Relaxed structures from a DFT study of Ag on Zn's site next to interstitial Li in ZnO (P63mc)

They can include metastable forms, forms that only their symmetry keeps from distorting, and reference structures, such as a clean host or a free molecule. Many lattices were held, and may come from another functional. Learned potentials proposed many of the starting structures, and made any amorphous part.

A supercell with the defect (1 Ag, 1 Li, 70 O and 69 Zn atoms), relaxed in r2SCAN:
141
Lattice="0 11.2078 -5.2115 8.0885 -8.4059 -5.2115 -8.0885 -8.4059 -5.2115" pbc="T T T"
O 0.038 -3.801 -13.668
O 0.001 -9.335 -13.648
Zn 0.001 -7.457 -13.052
Zn -1.617 -4.654 -13.055
Zn 1.642 -4.713 -13.029
Zn -3.262 -1.926 -13.036
Zn 0.028 -1.927 -13.036
Zn 3.221 -1.84 -13.022
O 0.026 -13.081 -11.106
O 1.672 -10.304 -11.094
O -3.229 -7.457 -11.068
O -0.004 -7.456 -11.07
O 1.621 -4.679 -11.054
O -1.617 -4.648 -11.065
O -3.234 -1.884 -11.053
O -0.001 -1.884 -11.053
O -4.844 0.949 -11.066
O 1.607 0.95 -11.063
O 4.857 0.936 -11.05
O -1.618 -10.228 -11.024
O 3.226 -7.491 -11.029
O 3.226 -1.849 -11.046
O -1.619 0.969 -10.588
Zn -1.617 -12.144 -10.522
Zn 0.098 -9.354 -10.518
Zn -1.616 -6.493 -10.478
Zn -0.006 -14.928 -10.428
Zn 1.613 -12.155 -10.423
Zn 1.62 -6.539 -10.417
Zn -3.246 -3.743 -10.423
Zn 0.014 -3.744 -10.421
Zn 3.226 -3.724 -10.44
Zn -1.617 -0.984 -10.358
Zn -4.835 -0.916 -10.439
Zn 1.597 -0.915 -10.439
Zn 4.848 -0.927 -10.418
Zn -6.473 1.867 -10.438
Zn 3.235 1.868 -10.438
Zn 6.473 1.88 -10.433
Zn -3.289 1.904 -10.341
Zn 0.049 1.902 -10.34
Li -1.619 -8.594 -8.875
O -1.617 -12.518 -8.638
O -3.323 -9.19 -8.541
O 0.085 -9.19 -8.543
O -1.618 -6.662 -8.457
O 4.869 -6.543 -8.472
O -6.475 -3.72 -8.469
O 3.239 -3.719 -8.469
O -4.826 -0.947 -8.46
O 1.59 -0.946 -8.46
O -6.453 1.838 -8.461
O 3.221 1.84 -8.459
O 6.472 1.872 -8.456
O 4.816 4.605 -8.457
O 1.605 -12.125 -8.449
O 3.233 -9.351 -8.431
O -4.921 -6.483 -8.449
O 1.687 -6.482 -8.447
O -3.222 -3.778 -8.445
O -0.012 -3.776 -8.443
O 6.472 -3.719 -8.428
O -1.619 -0.985 -8.381
O 4.852 -0.928 -8.437
O -3.272 1.895 -8.359
O 0.037 1.892 -8.358
O -4.856 4.689 -8.416
O -1.617 4.676 -8.421
O 1.619 4.689 -8.416
Zn 4.846 -4.678 -7.859
Zn -6.454 -1.861 -7.857
Zn 3.218 -1.859 -7.86
Zn -1.619 0.927 -7.88
Zn -4.8 -10.252 -7.836
Zn 4.852 -10.279 -7.818
Zn 1.56 -10.247 -7.831
Zn 3.272 -7.48 -7.827
Zn -1.617 -4.743 -7.834
Zn -4.877 -4.632 -7.805
Zn 1.642 -4.629 -7.8
Zn -3.239 -1.91 -7.796
Zn 0.001 -1.904 -7.793
Zn 6.47 -1.855 -7.808
Zn -4.855 0.903 -7.79
Zn 1.626 0.904 -7.791
Zn 4.856 0.95 -7.837
Zn 3.211 3.698 -7.814
Zn -3.238 3.761 -7.78
Zn 0.003 3.758 -7.78
Zn -1.618 6.542 -7.797
Zn 1.623 6.566 -7.812
Zn -3.384 -7.396 -7.725
Zn 0.146 -7.395 -7.726
Ag -1.621 -10.69 -7.496
O 6.471 -7.464 -5.852
O -1.619 -4.701 -5.857
O 4.827 -4.676 -5.893
O 3.18 -1.899 -5.883
O -1.618 0.923 -5.868
O -6.474 -7.472 -5.846
O 0.022 -7.452 -5.789
O 3.236 -7.472 -5.846
O -3.256 -7.45 -5.789
O -4.849 -4.672 -5.831
O 1.612 -4.672 -5.829
O -3.231 -1.892 -5.823
O -0.005 -1.892 -5.822
O 1.627 0.915 -5.819
O -3.233 3.748 -5.809
O -0.001 3.748 -5.809
O 3.233 3.727 -5.841
O -1.619 6.547 -5.824
O 1.626 6.556 -5.835
O -0.003 9.339 -5.841
Zn 4.754 -0.951 -5.304
Zn -4.891 -6.523 -5.172
Zn -1.616 -6.548 -5.178
Zn 1.654 -6.523 -5.171
Zn 4.858 -6.525 -5.218
Zn -3.224 -3.758 -5.203
Zn -0.015 -3.757 -5.204
Zn 3.24 -3.751 -5.211
Zn -4.833 -0.948 -5.189
Zn -1.618 -0.932 -5.224
Zn 1.596 -0.947 -5.19
Zn -3.227 1.859 -5.241
Zn -0.008 1.859 -5.242
Zn 3.234 1.865 -5.208
Zn -1.616 4.681 -5.192
Zn 1.628 4.682 -5.229
Zn 0.002 7.477 -5.206
O -0.012 1.861 -3.261
O -3.232 -3.743 -3.228
O -0.006 -3.742 -3.23
O 3.245 -3.724 -3.237
O -1.619 -0.942 -3.24
O 1.618 -0.946 -3.221
Zn -0.003 -1.874 -2.611
Zn -1.615 0.927 -2.619
Zn 1.587 0.923 -2.614
Zn 0.009 3.725 -2.65
